DFT (LDA) gives Mg2YNi2 (No. 139) (remark: without LO-TO splitting) a highest phonon wavenumber at q = 0 (without LO–TO splitting) of 363 1/cm.